Simulation summary

Crystal	Symmetry	Case	Theory	Remark	Result
Ge-H bond cleavage in Ge(GeH3)2(SiH3)-H (SiGe cluster model) by aqueous OH⁻	-	3 additional explicit water molecules, 1 M etchant, direct pathway without adduct formation	ωB97M-V/C-PCM//B3LYP-D4	this method missed its lab check; the change with temperature is unreliable; ωB97M-V's barriers for Ge and SiGe are far above those from measured etch rates	log₁₀(k_TST/s⁻¹) per bond (80 °C, [etchant] = 1 M) -7.1
neutral O atom interacting with a neutral Ga atom in vacuum	-	lowest-energy electronic solution found, classical scattering integral over the repulsive part of the pair potential, Ga impact on O at rest, energy as E_lab	scalar-relativistic r2SCAN	not checked against measurements	cross-section for nuclear stopping at an energy of 536 eV 380 eV Å²; cross-section for nuclear stopping at an energy of 1607 eV 651 eV Å²; cross-section for nuclear stopping at an energy of 5358 eV 1030 eV Å²; cross-section for nuclear stopping at an energy of 16074 eV 1400 eV Å²
polar Pca2₁ phase of Hf0.5Zr0.5O2 with 3.12 cat.% Ca and compensating vacancies on 1.56% of O sites	-	0% biaxial strain relative to the polar phase's (111) plane, lowest-energy orientation for this phase, one Zr16Hf15CaO63 SQS cell	HSE06 on r2SCAN+rVV10 geometries	not checked against measurements	calculated E_g (counting any defect levels) 5.11 eV
single oxygen vacancy with an added NH unit near the amorphous HfO2/amorphous InGaZn4O7 heterointerface	-	0.2 Å into the a-HfO2 from interface 1	HSE	one site in one model; the passivant doesn't stay bonded at the defect; this method missed its lab check	isotropic part of the 14N hyperfine tensor at the atom with the largest spin, charge state +3 31.6 MHz
amorphous In-Ga oxide (In:Ga = 1:5)	-	O atom (bonded to 2 In and 2 Ga; 3.09 Å from the defect) at an O vacancy holding one H (charge -1; as H on metal; the missing O was bonded to 1 In and 3 Ga; nearest metals Ga at 1.5 Å, Ga at 2.1 Å, Ga at 2.1 Å, In at 2.3 Å and In at 3.5 Å)	r²SCAN	such values missed their lab check; a learned potential made the glass; metals trap two of the electrons, and in HSE06 such forms are almost never as stable as charge +1	¹⁷O quadrupolar coupling constant C_Q 3.08 MHz; quadrupolar asymmetry parameter η_Q 0.48
bare Ru(0001)	-	reaction AlMe2(OiPr) → AlMe(OiPr)* + Me* (AlMe2(OiPr) = isopropoxodimethylaluminium) at a full inhibitor layer of (dimethylamino)trimethylsilane (bound by SiMe3(NMe2) → SiC5H14N* + ½ H2; 1.9 per nm²), less one molecule per cell,, 1.57 nm² cell	rev-vdW-DF2//r2SCAN+rVV10	not checked against measurements	reaction energy before product desorption, relative to the separated reactants -2.50 eV
monoclinic HfO2	#14	C atom occupying an O lattice site, minimum-energy configuration at every charge state	r²SCAN	not checked against measurements	relaxation volume ΔV_rel of the +1 charge state, Fermi energy at the valence band edge 2.3 Å^3; defect relaxation volume in charge state +1 at E_F = E_CBM 3.2 Å^3
Cl⁻ formation from gaseous AlClI by electron-induced ion-pair dissociation, leaving AlI⁺	-	-	CCSD(T)//ωB97X-D3(BJ)	not checked against measurements	thermochemical threshold at 0 K 8.24 eV
EtCp(ads) → cyclo[C(CHCH3)CHCHCHCH](ads) + H(ads) on Rh(211)	-	-	optB88-vdW//rev-vdW-DF2	the same calculation in rev-vdW-DF2 missed its lab check	activation energy from the adsorbed reactant 0.44 eV
formation of the (CF3)2CFCO⁺/C2F5⁻ ion pair in electron collisions with free C6F12O molecules	-	parent molecule: perfluoro(2-methyl-3-pentanone)	ωB97M-V//ωB97X-D3(BJ)	not checked against measurements	thermochemical threshold at 0 K 9.82 eV
alpha-quartz SiO2	-	C atom occupying a Si lattice site adjacent to an interstitial Cu atom, charge 0, spin 1/2, about C2 symmetry, nucleus: O with 2 Si at 1.62 to 1.63 Å, 4.26 Å from the atom with the most spin, mean of 2 alike	r2SCAN on HSE06 geometries	in a test radical the isotropic part was over 25% off the all-electron value	¹⁷O A_iso -1.79 MHz; anisotropic part b of the ¹⁷O hyperfine interaction (A∥ = a_iso + 2b) -1.27 MHz
amorphous InGaZnO4 with 6.9 OH per nm²	-	N atom (bonded to 2 C and Ta, and to Ga of the surface) of intact adsorbed Ta(NMe2)5, coverage 0.86 per nm²	PBEsol ΔSCF on r2SCAN+rVV10 geometries	not checked against measurements; one small patch, and a learned potential made the glass; the surface is metastable, as it has a lower form; at best metastable, as a reacted form is lower	core-level N 1s binding-energy shift (relative to N bonded to 2 C and Ta in gaseous Ta(NMe2)5, 1.45, 1.45 and 2.04 Å from its heavy neighbours) 0.08 eV
N_O in amorphous In-Ga-Zn-O (In:Ga:Zn = 3:1:2)	-	O site, originally CN = 3 with r(O–In) = 2.07, 2.13, 2.15 Å	r²SCAN	a learned potential made the glass; not checked against measurements, and a related check on crystals missed; a single hole may be bound too weakly; one site in one model; includes a lasting rearrangement of the glass	E_c − ε(+/0) 0.34 eV; ε(+/0) − E_v 0.88 eV
surface decomposition of AlH(CH3)Cl* to Al(CH3)Cl* + H* on the Al termination of Al3Ti(110)	-	-	RPBE//rev-vdW-DF2	this method puts whole depositions too far uphill	energy of reaction with all species adsorbed separately 0.06 eV
clean (100)-oriented MgO surface	-	surface O atom (bonded to H and 5 Mg; donating an H bond to Cl; 0.1 Å above the adsorbate-free surface's top heavy atom) beside reacted HCl (split into Cl (on Mg) and H (on O)), areal coverage of 0.71 per square nanometer	r2SCAN ΔSCF on r2SCAN+rVV10 geometries	its lab check passed, but had no case like this; other products may be lower	O 1s core-electron binding energy (CEBE) from the adsorbate-free substrate's vacuum level on a scale anchored to one measured line 535.98 eV; ΔBE(O 1s) vs. the substrate peak 2.11 eV; ΔBE_initial(O 1s) vs. substrate peak 1.74 eV; O 1s final-state shift vs. the substrate line 0.37 eV
Ga–As bond cleavage in Ga(OH)2(H2O)-AsH2 (a cluster model of GaAs) by H3PO4 in aqueous solution	-	6 additional explicit H₂O, etchant at 1 mol L⁻¹, path starting with binding of the new group at the metal center	ωB97M-V/C-PCM//B3LYP-D4	this method missed its lab check; in ωB97M-V/SMD it lies below a neighboring minimum, so is no barrier from that side; the vibrations don't confirm a saddle; includes the metal's uptake of water; the metal may hold too few waters	relative Gibbs energy of TS3 (Ga-As scission, 25 °C, separated reactants = 0) -16.1 kJ/mol
GaN	-	B atom occupying a Ga lattice site adjacent to a N interstitial, charge +2, spin 1/2, about Cs symmetry, nucleus: N with 2 N at 1.39 Å and 1 B at 1.45 Å, part of the defect and with the most spin	PBEsol on HSE06 geometries	-	a_iso(¹⁴N) 19.5 MHz; dipolar hyperfine coupling T of ¹⁴N (A∥ = A_iso + 2T) 27.9 MHz; ¹⁴N NQCC 4.23 MHz; Voronoi atomic spin population ρ 0.449 electrons
H_O (one H on an O site) in amorphous In-Ga-Zn oxide with In:Ga:Zn = 2:3:1	-	-	HISS	a learned potential made the glass; not checked against measurements; in r2SCAN it would probably ionise first at some sites	SD over sites of the lowest one-hop barrier from H on a metal to a hydroxyl, charge state +1 0.37 eV; standard deviation of the easiest single hop's barrier height over sites, for H hopping from metal to metal in charge state +1 0.62 eV
a parallel bilayer of WSe2 in AbA BcB stacking	-	under a vertical pressure of 1 GPa, sites lettered from the bottom, anions in capitals	r2SCAN+rVV10	not checked against measurements	interlayer charge transfer (electrons moved from the lower to the upper layer) 1.92 ×10¹² cm⁻²
reaction MoO2Br2(g) + 2 NH3(g) → Mo(s) + N2(g) + 2 HBr(g) + 2 H2O(g)	-	-	ωB97M(2) with measured sublimation enthalpies	the same calculation in ωB97M-V missed its lab check	change in enthalpy on reaction, ΔH, at 298 K 1.02 eV
NiAl	#221	surface step running in the [011] direction on the (100) facet with aluminum termination, unreconstructed single-layer step, from vicinal (6 -1 1) with terrace width 12.2 Å, most stable edge termination in PBEsol at midpoint chemical potentials, its lowest-coordinated atom being 7-fold coordinated Al, deficient by 1 Al per period relative to the bulk and terraces, for the 12-fold coordinated Al atom (2.98 Å cutoff)	GGA-PBEsol	-	displacement u_⊥ from the bulk lattice site (normal to the vicinal plane, positive outwards) 0.11 Å; average bond length change relative to bulk 0.1 %
amorphous In-Ga-Zn oxide (In:Ga:Zn = 1:1:4)	-	Zn atom (neighbours O at 1.91, 1.94, 1.97 and 2.08 Å; nearest metal Zn at 2.92 Å; 3.63 Å from the defect) at interstitial H (charge 0; as H on metal; nearest metals Zn at 1.8 Å, Zn at 1.9 Å, Zn at 2.9 Å, Zn at 2.9 Å and Ga at 3.2 Å)	HSE06 on r2SCAN geometries	a learned potential made the glass; the isotropic part lacks core polarization; this form is never the stable one in HSE06	zinc-67 isotropic hyperfine constant -2.9 MHz; principal ⁶⁷Zn hyperfine coupling constant of smallest magnitude -0.7 MHz; principal ⁶⁷Zn HFCC (middle in magnitude) -3.5 MHz; ⁶⁷Zn hyperfine principal value (largest in magnitude) -4.5 MHz
gas-phase ion-pair formation e⁻ + TiCp(OMe)3 → TiCp(OMe)2⁺ + OCH3⁻ + e⁻	-	-	B2GP-PLYP-D3(BJ)//ωB97X-D3(BJ)	not checked against measurements	thermochemical threshold at 0 K 8.39 eV
Al2O3 on GaAs(001) with Ga termination	-	As atom (bonded to 4 Ga at 2.45 to 2.46 Å; 7.6 Å into the GaAs from the interface) in a stack	HSE	one small model of the interface	net charge on As from ground-state IAO population analysis -0.08 e
amorphous Al2O3 surface bearing 7.2 OH groups per nm²	-	reaction O-H* + MoO2Br2 → O-MoO2Br* + HBr, surface cell area 1.11 nm²	r2SCAN+rVV10	one patch of a glass that a learned potential made; other bonds change too; the slab has a lower form	d(Mo–O) of the new bond in the product 1.79 Å
Sn_Pt in PtSi(011) (Si-terminated, site depth 1.0 Å)	-	lattice parameters b < a < c, Sn moves off the lattice site on relaxation	r2SCAN+rVV10 on rescaled rev-vdW-DF2 geometries	the same calculation in rev-vdW-DF2 missed its lab check on pure metals	Sn-for-Pt substitution energy vs. α-Sn(s) and Pt(s) 1.29 eV
gas-phase ion-pair formation e⁻ + S(OH)(OiPr) → S(OiPr)⁺ + OH⁻ + e⁻	-	-	ωB97M-V//ωB97X-D3(BJ)	not checked against measurements	thermochemical threshold at 0 K 9.85 eV
dissociative electron ionisation of isolated C2F5Cl (products: CF2Cl, CF3⁺, 2 e⁻)	-	parent molecule: chloropentafluoroethane	PBE0-D3(BJ)//ωB97X-D3(BJ)	-	thermochemical threshold at 0 K 12.78 eV
the (501)[010] symmetric tilt grain boundary in β-Sn	-	-	r²SCAN	this method missed its lab check; r2SCAN puts another bulk phase lower; a lower structure may exist; may depend on the cell's size; sensitive to the k-points	GBE (grain boundary energy) 0.186 J/m2; excess volume per unit area 0.05 Å
gas-phase dissociative electron attachment e⁻ + WCp(CO)2(NO) → WCp(CO)(NO)⁻ + CO	-	-	B2GP-PLYP-D3(BJ)//ωB97X-D3(BJ)	not checked against measurements; spin-contaminated	thermochemical threshold at 0 K 1.44 eV
La-doped HfO2/SiO2/Si(001)	-	O atom (bonded to 2 Si at 1.61 to 1.68 Å with an angle of 132°; 1.6 Å from the defect's centre; 0.1 Å into the Si from the Si/SiO2 interface at the channel's lower face) at a Si dangling bond (backed by two Si and one O) (charge +1; 0.9 Å into the Si from the Si/SiO2 interface at the channel's lower face) in a stack	HSE	one small model of the interface	net charge on O from ground-state IAO population analysis -0.85 e
amorphous In-Ga-Zn oxide (In:Ga:Zn = 4:1:1)	-	O atom (bonded to 4 In at 2.07 to 2.20 Å), defect-free, quenched sample 1	HSE06 on r2SCAN geometries	such values missed their lab check; a learned potential made the glass; the sign means little, as η is near 1	¹⁷O quadrupolar coupling constant C_Q -1.13 MHz